DFT results

PBE run on KInSe2 (I-42d, #122) finished: ΔH_f = -0.89 eV per atom
r2SCAN run on Li3BeBrF4 (R3m, #160) finished: net magnetic moment μ = 0.00 Bohr magnetons per atom
r2SCAN run on Ti2TaGaC2 (P63/mmc, #194) finished: volumetric mass density = 8.01 g/cm3, E_hull (compound itself excluded from the hull) = -29 meV atom⁻¹, density of states at the Fermi energy = 0.34 per eV per atom
r2SCAN+rVV10 run on CsMnF4 (P4/n, #85) finished: transport spin polarization for the optimal current direction = 0.0 %, max. AM spin splitting = 0.00 eV, average AM spin splitting = 0.000 eV, altermagnetic (AM) stabilisation energy ΔE = min(E_non-AM) − min(E_AM) = -27.7 meV per magnetic atom
spin-polarised G0W0@r2SCAN run on Mn2CrSbO6 (R3, #146), start: r²SCAN finished: energy of the lowest unoccupied d state above the CBM (G0W0 from r2SCAN) = 1.21 eV
r2SCAN run on NiTeSe (P3m1) finished: net magnetic moment μ = 0.00 Bohr magnetons per atom
PBEsol run on Pa2OsAs (R-3m, #166) finished: constant-volume pressure rise per kelvin at 300 K from DFT-PBEsol = 2.56 MPa/K
r2SCAN+U run on Ca2CoO4 (P21/c, #14) (remark: the magnetic order is undecided) finished: maximum on-site magnetic moment = 2.35 μB, saturation magnetisation μ_0M_s = 0.00 T, energy of the lowest non-ferromagnetic order relative to the ferromagnetic state = 0.0 meV per magnetic atom